Crystal & Symmetry & Functional & E$_{form}$ [eV/atom] \\
\hline
Sn$_{2}$Ta$_{3}$SbO$_{12}$ & P1 & HSE06 & -2.3 \\
Ga3AlSeTe5 & Cm & r²SCAN & -0.5 \\
YIn2Ga2N5 & Imm2 & PBEsol & -0.4 \\
ordered Ga$_{0.4}$Al$_{0.6}$Bi & I-4m2 & PBEsol & 0.1 \\